Simulation summary

* BaSrTi2O6 (space group Fm-3m): PBEsol unit-cell edge length a 7.867 Å
* tetragonal SrO2 (space group I4/mmm, tetragonal): HSEsol unit-cell edge length a 3.502 Å, unit-cell parameter c 6.558 Å; vs experiment: a = 3.568, c = 6.616 Å (tetragonal)